Relaxed structures from a DFT study of interstitial Be at the Ga core of the 90° Shockley partial in GaAs (F-43m)

They can include metastable forms and reference structures, such as a clean host or a free molecule. Learned potentials proposed many of the starting structures, and made any amorphous part.

The defect in the dipole's cell (As288BeGa288, charge +3, net moment 0.9 μB), relaxed in r2SCAN:
577
Lattice="19.6274 -19.6999 0.0151 21.968 19.6999 -0.0305 0 0 16.0337" pbc="T T T"
As 20.427 -16.821 0.012
Ga 22.713 -15.985 0.017
As 15.679 -13.531 0.01
As 22.618 -13.532 0.012
Ga 17.997 -12.706 0.012
Ga 24.895 -12.668 0.01
As 10.982 -10.259 0.02
As 17.968 -10.246 0.006
As 24.877 -10.23 0.004
Ga 20.286 -9.431 0.006
As 20.323 -6.972 0.003
As 27.203 -6.996 0
Ga 22.641 -6.152 0.001
Ga 29.505 -6.201 0.019
Ga 8.599 -6.137 0.013
As 8.507 -3.668 0.014
As 22.763 -3.692 -0.003
As 29.561 -3.746 0.011
Ga 3.805 -2.871 0.014
Ga 1.091 0.422 0.02
Ga 7.823 0.466 0.041
As 35.446 2.825 0.002
As 21.152 2.874 -0.008
As 14.406 3.064 -0.001
Ga 23.486 3.709 -0.01
Ga 37.755 3.712 -0.012
Ga 16.702 3.784 0.004
As 30.604 6.101 0.029
As 16.729 6.21 0.007
As 23.591 6.164 -0.004
Ga 12.153 7 -0.01
Ga 19.027 7.006 -0.003
Ga 25.921 6.974 0
Ga 32.94 6.95 -0.002
As 12.138 9.423 -0.007
As 19.033 9.448 0.002
As 25.953 9.437 -0.003
Ga 14.438 10.214 0.029
Ga 21.332 10.269 -0.007
Ga 28.278 10.253 0.009
As 21.284 12.723 -0.011
As 28.249 12.722 -0.008
Ga 16.691 13.467 -0.009
Ga 23.587 13.541 -0.013
As 23.471 15.998 -0.023
Ga 18.848 16.8 -0.021
As 3.435 -0.418 0.08
Ga 13.874 0.7 0.116
Ga 30.59 3.615 0.083
As 14.406 12.649 0.069
Ga 31.872 -3.017 0.215
As 32.429 -0.627 0.724
Ga 11.455 0.62 1.528
As 34.722 -0.618 1.739
Ga 12.175 -6.094 1.946
As 12.244 -3.603 1.87
As 28.789 -0.479 1.946
Ga 24.328 0.424 1.928
As 16.981 -16.814 2.011
Ga 19.282 -15.978 2.017
As 19.167 -13.528 2.014
As 26.042 -13.493 1.998
Ga 14.471 -12.748 2.016
Ga 21.47 -12.707 2.014
As 14.468 -10.265 2.008
As 21.438 -10.255 2.008
As 28.31 -10.257 1.997
Ga 30.618 -9.5 2.008
Ga 9.816 -9.408 2.028
Ga 16.8 -9.434 2.012
Ga 23.738 -9.429 2.011
As 30.606 -7.078 2.01
As 16.841 -6.963 2.012
As 23.768 -6.979 2.005
As 9.824 -6.912 2.015
Ga 19.178 -6.152 2.008
Ga 26.075 -6.179 2.002
As 5.023 -3.672 2.023
As 19.304 -3.69 2.009
As 26.166 -3.722 1.996
Ga 35.105 -3.036 2.007
Ga 21.644 -2.859 1.997
Ga 28.469 -2.935 2.012
Ga 14.665 -2.804 1.957
As 15.087 -0.355 1.975
As 21.969 -0.411 1.976
Ga 17.434 0.435 1.984
Ga 39.268 0.434 1.971
As 4.235 2.877 2.003
As 17.732 2.881 2.007
As 24.642 2.87 1.984
As 10.972 2.986 1.961
Ga 34.156 3.571 2.007
Ga 20.042 3.706 2.001
Ga 27.016 3.667 1.995
Ga 6.478 3.776 1.985
Ga 13.248 3.842 1.986
As 27.092 6.136 1.999
As 34.103 6.071 1.994
As 20.138 6.16 2.002
As 13.278 6.252 2.013
Ga 29.44 6.936 2.039
Ga 8.701 7.016 1.966
Ga 15.59 6.997 2.014
Ga 22.449 6.99 2.001
As 15.587 9.428 2.028
As 22.479 9.448 2
As 29.463 9.424 2.013
Ga 17.88 10.246 2.008
Ga 24.794 10.269 2
As 17.835 12.692 2.007
As 24.764 12.732 1.994
Ga 20.121 13.525 1.995
Ga 27.081 13.562 1.999
As 20.004 15.979 1.983
Ga 22.284 16.816 1.98
As 21.957 19.273 1.986
Ga 32.892 -6.299 2.116
Ga 7.34 -2.805 2.056
Ga 4.632 0.43 2.061
As 31.71 2.769 2.136
As 32.853 -3.87 2.24
As 7.031 -0.344 2.19
Ga 31.032 0.395 2.454
As 11.782 -0.416 3.716
Ga 11.15 -2.824 3.918
As 38.072 -0.429 3.912
Ga 27.644 0.402 3.899
Ga 35.687 0.416 3.877
As 20.437 -16.82 4.019
Ga 22.725 -15.985 4.025
As 15.677 -13.542 4.015
As 22.616 -13.538 4.018
Ga 17.996 -12.714 4.016
Ga 24.903 -12.712 4.02
As 10.983 -10.269 4.025
As 17.971 -10.255 4.012
As 24.864 -10.271 4.013
Ga 27.16 -9.479 4.007
Ga 13.306 -9.401 4.005
Ga 20.289 -9.438 4.012
As 20.327 -6.98 4.007
As 27.159 -7.048 4.008
As 13.326 -6.909 3.984
Ga 29.467 -6.334 4.013
Ga 22.641 -6.154 4.007
Ga 15.677 -6.105 4.005
Ga 8.666 -6.031 4.026
As 29.458 -3.921 4.001
As 36.236 -3.767 4.031
As 22.758 -3.699 4
As 15.77 -3.627 4.006
As 8.678 -3.514 4.028
Ga 3.785 -2.881 4.017
Ga 25.076 -2.883 3.998
Ga 18.157 -2.845 4.004
As 3.448 -0.424 4.019
As 18.474 -0.397 4.027
As 25.344 -0.429 3.968
Ga 1.123 0.428 3.994
Ga 14.079 0.445 4.04
Ga 20.847 0.426 3.996
As 28.152 2.824 4.022
As 14.303 2.9 3.974
As 21.161 2.873 4
As 35.417 2.858 3.995
As 7.565 3.001 4.005
Ga 16.608 3.706 4.005
Ga 23.497 3.702 3.992
Ga 37.753 3.701 3.978
Ga 9.838 3.831 4.007
As 9.849 6.249 3.966
As 16.693 6.153 4.015
As 23.602 6.164 3.999
Ga 32.942 6.937 4.007
Ga 12.144 7.032 4.016
Ga 18.997 6.971 4.005
Ga 25.933 6.983 4
As 19.019 9.421 4.007
As 12.133 9.452 4.015
As 25.972 9.454 4
Ga 14.445 10.202 4.041
Ga 21.318 10.253 4.004
Ga 28.302 10.289 4.009
As 21.276 12.709 3.999
As 28.302 12.776 3.998
Ga 16.691 13.484 4.019
Ga 23.577 13.531 3.995
As 23.457 15.988 3.985
Ga 18.85 16.819 3.979
Ga 30.573 3.607 4.131
As 30.599 6.093 4.071
As 14.424 12.627 4.08
Ga 31.667 -3.044 4.244
Ga 8.047 0.615 4.274
As 31.15 -0.641 4.772
Ga 10.281 0.61 5.346
As 28.846 -0.628 5.759
As 34.775 -0.482 5.925
Ga 39.244 0.423 5.924
As 10.957 2.914 5.944
As 16.961 -16.822 6.016
Ga 19.27 -15.99 6.022
As 19.159 -13.536 6.023
As 26.042 -13.499 6.037
Ga 14.508 -12.705 6.019
Ga 21.465 -12.718 6.025
As 21.431 -10.264 6.02
As 28.311 -10.257 6.014
As 14.486 -10.237 6.006
Ga 30.612 -9.478 6.036
Ga 9.818 -9.408 6.029
Ga 16.813 -9.419 6.01
Ga 23.732 -9.442 6.017
As 30.604 -7.052 6.041
As 16.849 -6.954 5.999
As 23.755 -6.995 6.015
As 9.827 -6.913 6.026
Ga 26.062 -6.213 6.018
Ga 12.172 -6.074 6.006
Ga 19.184 -6.148 6.006
As 26.126 -3.766 6.012
As 4.996 -3.703 6.014
As 19.31 -3.69 5.997
As 12.227 -3.579 6.005
Ga 28.424 -3.032 5.986
Ga 21.648 -2.862 6.002
Ga 35.078 -2.944 6.017
Ga 7.302 -2.827 6.018
Ga 14.639 -2.792 6.041
As 21.965 -0.414 5.995
Ga 24.295 0.436 5.986
As 4.227 2.884 6.019
As 17.708 2.871 6.01
As 24.624 2.879 6.004
Ga 13.241 3.74 5.985
Ga 20.029 3.695 6.001
Ga 26.982 3.695 5.998
Ga 34.236 3.689 6.037
Ga 6.487 3.767 6.034
As 13.265 6.178 5.999
As 20.133 6.153 6.008
As 27.081 6.156 6.011
As 34.156 6.15 6.01
Ga 8.705 7.011 5.989
Ga 15.568 6.971 6.021
Ga 22.446 6.978 6.002
Ga 29.424 6.965 6.047
As 15.58 9.408 6.041
As 22.475 9.437 6.005
As 29.458 9.443 6.021
Ga 17.877 10.226 6.012
Ga 24.791 10.254 6.004
As 17.842 12.67 6.01
As 24.753 12.716 5.998
Ga 20.121 13.53 6.001
Ga 27.068 13.537 5.997
As 20.006 15.989 5.987
Ga 22.288 16.825 5.988
As 21.972 19.285 5.961
Ga 32.9 -6.289 6.093
As 6.758 -0.41 6.093
Ga 4.469 0.428 6.051
Ga 17.339 0.429 6.053
As 31.91 2.822 6.15
As 32.866 -3.857 6.173
As 14.941 -0.339 6.169
Ga 32.549 0.441 6.46
As 10.184 -0.412 7.644
Ga 10.817 -2.806 7.914
As 25.499 -0.424 7.928
Ga 27.896 0.416 7.893
Ga 35.927 0.391 7.879
As 20.43 -16.821 8.03
Ga 22.719 -15.987 8.036
As 15.679 -13.531 8.027
As 22.622 -13.534 8.031
Ga 17.997 -12.704 8.027
Ga 24.904 -12.676 8.029
As 10.982 -10.258 8.037
As 17.966 -10.243 8.021
As 24.879 -10.236 8.025
Ga 27.188 -9.453 8.026
Ga 13.313 -9.426 8.013
Ga 20.285 -9.429 8.022
As 20.321 -6.97 8.017
As 27.204 -7.004 8.026
As 13.355 -6.95 7.988
Ga 22.639 -6.15 8.017
Ga 29.504 -6.202 8.038
Ga 8.595 -6.135 8.031
Ga 15.701 -6.143 8.01
As 36.227 -3.794 8.004
As 8.5 -3.672 8.03
As 15.827 -3.683 8
As 22.76 -3.69 8.011
As 29.56 -3.746 8.029
Ga 3.806 -2.874 8.029
Ga 18.19 -2.868 8.008
Ga 25.082 -2.866 8.007
As 18.533 -0.423 8
As 38.225 -0.437 7.962
Ga 1.095 0.421 8.03
Ga 20.858 0.426 7.99
As 35.446 2.825 8.019
As 7.628 2.883 8.01
As 21.152 2.873 8.007
As 28.188 2.854 7.98
As 14.37 3.005 8.009
Ga 23.485 3.709 8.006
Ga 37.755 3.712 8.004
Ga 9.871 3.774 7.953
Ga 16.659 3.761 8.013
As 30.604 6.101 8.046
As 9.849 6.2 7.981
As 16.721 6.192 8.022
As 23.59 6.163 8.012
Ga 12.145 6.991 7.999
Ga 19.017 6.997 8.013
Ga 25.92 6.973 8.016
Ga 32.94 6.952 8.015
As 12.136 9.416 8.009
As 19.03 9.442 8.019
As 25.952 9.435 8.014
Ga 14.435 10.211 8.044
Ga 21.328 10.265 8.01
Ga 28.277 10.251 8.025
As 21.283 12.721 8.006
As 28.246 12.719 8.009
Ga 16.69 13.466 8.007
Ga 23.586 13.54 8.003
As 23.47 15.998 7.994
Ga 18.849 16.799 7.995
As 3.44 -0.42 8.081
Ga 7.899 0.413 8.075
Ga 30.589 3.615 8.1
As 14.405 12.647 8.086
Ga 31.871 -3.018 8.232
Ga 13.908 0.623 8.24
As 32.428 -0.628 8.742
Ga 11.654 0.586 9.295
As 34.722 -0.619 9.755
As 12.241 -3.585 9.864
Ga 24.331 0.426 9.942
As 11.001 2.899 9.921
As 16.981 -16.815 10.027
Ga 19.281 -15.978 10.033
As 19.166 -13.527 10.029
As 26.049 -13.507 10.021
Ga 14.47 -12.747 10.032
Ga 21.469 -12.707 10.029
As 14.467 -10.264 10.024
As 21.436 -10.254 10.024
As 28.317 -10.29 10.028
Ga 30.616 -9.505 10.021
Ga 9.817 -9.402 10.045
Ga 16.799 -9.433 10.028
Ga 23.736 -9.428 10.027
As 30.605 -7.082 10.026
As 16.839 -6.962 10.029
As 23.766 -6.978 10.021
As 9.828 -6.907 10.03
Ga 19.176 -6.152 10.024
Ga 26.073 -6.178 10.02
Ga 12.176 -6.073 9.958
As 5.016 -3.681 10.042
As 19.305 -3.69 10.024
As 26.164 -3.721 10.013
Ga 35.104 -3.038 10.023
Ga 21.644 -2.858 10.013
Ga 28.467 -2.935 10.028
Ga 14.681 -2.817 9.985
As 28.786 -0.478 9.961
As 15.207 -0.398 10.043
As 21.974 -0.41 9.989
Ga 17.506 0.425 10.026
Ga 39.267 0.433 9.984
As 4.237 2.873 10.027
As 17.732 2.877 10.013
As 24.644 2.872 9.999
Ga 34.155 3.571 10.024
Ga 20.039 3.706 10.014
Ga 27.017 3.668 10.011
Ga 6.488 3.76 9.982
Ga 13.234 3.834 9.988
As 27.093 6.137 10.015
As 34.102 6.072 10.01
As 13.281 6.245 10.019
As 20.139 6.159 10.017
Ga 8.721 6.972 9.999
Ga 15.589 6.995 10.025
Ga 22.448 6.989 10.016
As 15.587 9.426 10.043
As 22.478 9.446 10.016
As 29.465 9.426 10.029
Ga 17.879 10.245 10.024
Ga 24.793 10.266 10.016
As 17.834 12.691 10.023
As 24.76 12.728 10.011
Ga 20.12 13.525 10.012
Ga 27.077 13.555 10.016
As 20.003 15.978 9.999
Ga 22.283 16.815 9.996
As 21.956 19.272 9.996
Ga 32.891 -6.302 10.132
Ga 7.335 -2.824 10.074
Ga 4.609 0.424 10.073
Ga 29.44 6.937 10.056
As 6.989 -0.368 10.187
As 31.71 2.769 10.152
As 32.852 -3.873 10.256
Ga 31.03 0.395 10.47
As 11.802 -0.403 11.617
Ga 11.173 -2.794 11.921
As 38.073 -0.43 11.928
Ga 27.644 0.403 11.916
Ga 35.688 0.416 11.893
Ga 9.874 3.718 11.938
As 20.434 -16.82 12.036
Ga 22.72 -15.985 12.042
As 15.676 -13.542 12.031
As 22.613 -13.538 12.035
Ga 17.995 -12.714 12.032
Ga 24.9 -12.713 12.029
As 10.983 -10.268 12.041
As 17.969 -10.255 12.029
As 24.864 -10.271 12.028
Ga 27.162 -9.484 12.022
Ga 13.305 -9.398 12.02
Ga 20.286 -9.437 12.028
As 27.159 -7.052 12.024
As 20.325 -6.979 12.024
As 13.326 -6.906 11.996
Ga 29.467 -6.335 12.029
Ga 22.638 -6.152 12.023
Ga 15.681 -6.115 12.03
Ga 8.67 -6.026 12.041
As 29.458 -3.922 12.017
As 36.235 -3.768 12.047
As 22.758 -3.697 12.016
As 15.78 -3.642 12.033
As 8.691 -3.507 12.043
Ga 3.78 -2.885 12.034
Ga 25.074 -2.879 12.013
Ga 18.166 -2.85 12.026
As 3.428 -0.429 12.032
As 25.344 -0.425 11.986
Ga 1.11 0.425 12.01
Ga 14.089 0.425 12.031
Ga 20.883 0.427 12.024
As 28.152 2.825 12.038
As 14.312 2.891 11.971
As 21.166 2.876 12.013
As 35.416 2.857 12.011
As 7.567 3 12.036
Ga 16.614 3.704 12.01
Ga 23.5 3.705 12.008
Ga 37.752 3.701 11.994
As 9.879 6.164 12.008
As 16.697 6.153 12.026
As 23.604 6.166 12.015
Ga 32.942 6.938 12.024
Ga 12.148 7.027 12.016
Ga 19 6.971 12.019
Ga 25.935 6.985 12.016
As 12.129 9.447 12.028
As 19.019 9.421 12.023
As 25.974 9.455 12.016
Ga 21.319 10.253 12.02
Ga 28.304 10.29 12.025
As 21.274 12.708 12.016
As 28.304 12.778 12.014
Ga 16.69 13.483 12.034
Ga 23.576 13.529 12.012
As 23.452 15.985 12.003
Ga 18.849 16.819 11.996
As 18.529 -0.405 12.065
Ga 30.573 3.608 12.147
As 30.599 6.094 12.088
Ga 14.443 10.197 12.054
As 14.422 12.624 12.095
Ga 31.666 -3.045 12.26
Ga 7.896 0.604 12.274
As 31.15 -0.641 12.788
Ga 10.193 0.534 13.142
As 28.847 -0.627 13.776
As 34.776 -0.482 13.942
Ga 39.242 0.422 13.943
As 16.958 -16.823 14.033
Ga 19.266 -15.991 14.039
As 19.157 -13.537 14.039
As 26.039 -13.487 14.05
Ga 14.508 -12.706 14.035
Ga 21.461 -12.716 14.041
As 21.428 -10.263 14.036
As 28.315 -10.27 14.024
As 14.486 -10.237 14.021
Ga 9.819 -9.409 14.045
Ga 16.814 -9.423 14.031
Ga 23.729 -9.441 14.03
As 16.853 -6.96 14.022
As 23.754 -6.993 14.029
As 9.829 -6.912 14.042
Ga 19.187 -6.151 14.027
Ga 26.06 -6.208 14.029
Ga 12.175 -6.079 14.02
As 26.126 -3.762 14.026
As 4.994 -3.708 14.032
As 19.315 -3.694 14.02
As 12.235 -3.579 14.01
Ga 28.424 -3.031 14.002
Ga 21.653 -2.862 14.022
Ga 35.077 -2.944 14.033
Ga 7.302 -2.843 14.026
As 21.98 -0.415 14.028
Ga 24.304 0.437 14.011
As 4.224 2.884 14.035
As 11.051 2.854 14.045
As 17.717 2.882 14.022
As 24.626 2.881 14.022
Ga 20.039 3.699 14.015
Ga 26.983 3.696 14.016
Ga 13.328 3.799 13.985
As 13.277 6.218 14.011
As 20.136 6.156 14.024
As 27.082 6.157 14.029
As 34.156 6.15 14.027
Ga 8.71 6.994 13.994
Ga 15.588 6.985 14.033
Ga 22.449 6.98 14.019
As 22.476 9.437 14.022
As 29.459 9.444 14.038
Ga 17.882 10.232 14.027
Ga 24.791 10.254 14.02
As 17.843 12.674 14.026
As 24.753 12.714 14.015
Ga 20.122 13.532 14.018
Ga 27.067 13.534 14.012
As 20.005 15.99 14.005
Ga 22.286 16.826 14.006
As 21.969 19.285 13.982
Ga 30.612 -9.481 14.05
As 30.604 -7.054 14.056
Ga 32.9 -6.29 14.109
Ga 14.647 -2.798 14.06
As 6.709 -0.425 14.122
Ga 4.429 0.423 14.07
Ga 17.373 0.441 14.065
Ga 34.235 3.688 14.054
Ga 6.473 3.785 14.051
Ga 29.425 6.966 14.064
As 15.585 9.418 14.056
As 32.866 -3.858 14.189
As 14.973 -0.338 14.154
As 31.91 2.822 14.166
Ga 32.549 0.441 14.476
Be 11.686 1.003 15.219
As 10.117 -0.461 15.665
Ga 10.851 -2.874 15.95
Ga 27.9 0.416 15.912
Ga 35.928 0.391 15.897
Ga 13.314 -9.429 16.03
Ga 27.184 -9.442 16.027
As 13.356 -6.952 16.004
Ga 15.702 -6.144 16.03
As 36.227 -3.793 16.021
As 15.828 -3.68 16.022
Ga 18.192 -2.868 16.027
Ga 25.084 -2.866 16.025
As 18.525 -0.421 16.026
As 25.504 -0.424 15.951
As 38.225 -0.436 15.982
Ga 20.854 0.428 16.015
As 7.622 2.92 16.025
As 28.189 2.854 15.997
Ga 9.864 3.798 16.002
As 9.855 6.218 15.996
